Computed values

[r2SCAN+rVV10] K2SrPbBr6 [P21/c]: 3p orbital population per K atom (occupied states) = 6.0, band center ε_3p − E_VBM of occupied K states = -12.08 eV, 6s orbital population per Pb atom (occupied states) = 2.0, band center ε_6s − E_VBM of occupied Pb states = -6.07 eV, 6p orbital population per Pb atom (occupied states) = 1.4, 4p orbital population per Br atom (occupied states) = 5.7
[r2SCAN] MnMoN2 [Pbcm]: CBM effective mass = 0.85 m0
[r2SCAN+rVV10 shifted to the HSE06 gap] Fr2KGdI6 [Fm-3m]: direct absorption onset at α = 10 μm⁻¹ = 5.15 eV, direct absorption coefficient at 589 nm = 0.00 per μm, ideal solar conversion efficiency of a 0.5 micron thick PV cell without phonon-assisted absorption = 0.0 %
[r2SCAN] Ba2Pd5Cu5 [Pmmm]: nearest-neighbour Pd–Cu distance = 2.60 Å, nearest-neighbour spacing d(Pd–Pd) = 2.75 Å, nearest-neighbour Ba–Pd distance = 3.02 Å
[r2SCAN+U] CsCoF6 [C2/m]: me* (DOS) = 26 m0, effective density of states at the conduction band edge at 300 K = 3.3e+21 cm^-3, gap to the next-higher conduction band in the same spin channel = 0.06 eV, effective mass of a hole (m*h) = 41 m0, DOS effective mass m*_DOS (holes) = 21 m0, effective DOS Nv (T = 300 K) = 2.5e+21 cm^-3
[r2SCAN] Mg5In2Ga [I4/mmm]: perceptual lightness L* = 93, CIE a* = 0.00, b* = 0.00, C* = 0.00
[HSE06] K2SbClF6 [P1]: calculated VBM–CBM gap = 3.8 eV
[r2SCAN+rVV10 shifted to the HSE06 gap] C13H13N3O2 [P21]: direct absorption onset at α = 1 μm⁻¹ = 2.81 eV, calculated excess of the optical onset over the energy gap = 0.00 eV, direct absorption onset at α = 10 μm⁻¹ = 2.86 eV, direct absorption coefficient at 589 nm = 0.00 per μm, ideal solar conversion efficiency of a 0.5 micron thick PV cell without phonon-assisted absorption = 6.8 %
[r2SCAN] La12Ni6Sn [Im-3]: average partial charge on lanthanum by Bader partitioning = 0.90 e, average partial charge on nickel by Bader partitioning = -1.39 e, average partial charge on tin by Bader partitioning = -1.94 e
[r2SCAN] KAgO [I4/mmm]: me* (DOS) = 0.96 m0, effective density of states at the conduction band edge at 300 K = 2.4e+19 cm^-3, gap to the next-higher conduction band = 0.84 eV, effective mass of a hole (m*h) = 4.5 m0, DOS effective mass m*_DOS (holes) = 5.2 m0, effective DOS Nv (T = 300 K) = 3e+20 cm^-3
[r2SCAN] Ti4Ni4Ge7 [I4/mmm]: elastic stiffness constant C11 = 293 GPa, elastic stiffness constant C12 = 103 GPa, elastic stiffness constant C13 = 90.4 GPa, elastic stiffness constant C33 = 285 GPa, elastic stiffness constant C44 = 75.2 GPa, elastic stiffness constant C66 = 89.0 GPa
[r2SCAN] otavite (cadmium carbonate) [R-3c]: me* (DOS) = 0.69 m0, effective density of states at the conduction band edge at 300 K = 1.4e+19 cm^-3, gap to the next-higher conduction band = 1.38 eV, effective mass of a hole (m*h) = 1.8 m0, DOS effective mass m*_DOS (holes) = 5.1 m0, effective DOS Nv (T = 300 K) = 2.9e+20 cm^-3